* Ba2AsI in R-3m: r2SCAN+rVV10 DOS effective mass of electrons m_de 1.08 mₑ, effective electron mass m_n* in the direction of lowest mass 0.44 mₑ, heaviest principal electron mass 0.45 mₑ, energy separation to the next conduction band at the CBM 2.04 eV, m*_DOS,h 8.42 mₑ, smallest principal effective mass of holes 3.09 mₑ
* BiAgSCl2 in Cmcm: r2SCAN DOS effective mass of electrons m_de 0.66 mₑ, effective electron mass m_n* in the direction of lowest mass 0.20 mₑ, heaviest principal electron mass 3.51 mₑ, energy separation to the next conduction band at the CBM 0.82 eV, m*_DOS,h 1.42 mₑ, smallest principal effective mass of holes 0.77 mₑ
* AcRbSiSe4 in P21/m: r2SCAN+rVV10 DOS effective mass of electrons m_de 1.05 mₑ, effective electron mass m_n* in the direction of lowest mass 0.46 mₑ, heaviest principal electron mass 3.54 mₑ, energy separation to the next conduction band at the CBM 0.50 eV, m*_DOS,h 2.52 mₑ, smallest principal effective mass of holes 0.23 mₑ
* Cd9Te8Cl2 in C2: r2SCAN+rVV10 DOS effective mass of electrons m_de 0.15 mₑ, effective electron mass m_n* in the direction of lowest mass 0.14 mₑ, heaviest principal electron mass 0.17 mₑ, energy separation to the next conduction band at the CBM 1.54 eV, m*_DOS,h 3.30 mₑ, smallest principal effective mass of holes 0.64 mₑ
* BiSbOS2 in P4/nmm: r2SCAN+rVV10 DOS effective mass of electrons m_de 1.31 mₑ, effective electron mass m_n* in the direction of lowest mass 0.12 mₑ, heaviest principal electron mass 9.65 mₑ, energy separation to the next conduction band at the CBM 0.13 eV, m*_DOS,h 0.53 mₑ, smallest principal effective mass of holes 0.04 mₑ
* RbMgI3 in P63/mmc: r2SCAN+rVV10 DOS effective mass of electrons m_de 0.80 mₑ, effective electron mass m_n* in the direction of lowest mass 0.51 mₑ, heaviest principal electron mass 0.52 mₑ, energy separation to the next conduction band at the CBM 0.88 eV, m*_DOS,h 0.97 mₑ, smallest principal effective mass of holes 0.86 mₑ
* AlGeTe in R-3m: r2SCAN+rVV10 DOS effective mass of electrons m_de 0.13 mₑ, effective electron mass m_n* in the direction of lowest mass 0.07 mₑ, heaviest principal electron mass 0.56 mₑ, energy separation to the next conduction band at the CBM 1.22 eV, m*_DOS,h 0.53 mₑ, smallest principal effective mass of holes 0.15 mₑ
* Li9NS3 in Pm-3m: r2SCAN DOS effective mass of electrons m_de 0.61 mₑ, effective electron mass m_n* in the direction of lowest mass 0.39 mₑ, heaviest principal electron mass 0.39 mₑ, energy separation to the next conduction band at the CBM 0.00 eV, m*_DOS,h 5.31 mₑ, smallest principal effective mass of holes 2.17 mₑ
* ThBaBr6 in Pmma: r2SCAN+rVV10 DOS effective mass of electrons m_de 8.08 mₑ, effective electron mass m_n* in the direction of lowest mass 11.49 mₑ, heaviest principal electron mass 17.52 mₑ, energy separation to the next conduction band at the CBM 0.12 eV, m*_DOS,h 4.21 mₑ, smallest principal effective mass of holes 2.19 mₑ